Simulation summary

| compound | symmetry | case | functional | share of the mode's kinetic energy (on an O 1.70 Å from the defect's Si) | share of the mode's kinetic energy (on an O 1.69 Å from the defect's Si) | share of the mode's kinetic energy (on the defect's Si) | share of the mode's kinetic energy (on an O 1.67 Å from the defect's Si) | angle of the motion from a ⟨110⟩ direction (for the defect's Si) [degrees] |
|---|---|---|---|---|---|---|---|---|
| bixbyite In2O3 | Ia-3, #206 | complex of F at the O position and Si at the In position, charge +2, C1 symmetry, local vibrational mode: the 4th highest of 5, mainly a stretch of O-Si | r²SCAN | 0.38 | 0.21 | 0.21 | 0.08 | 21 |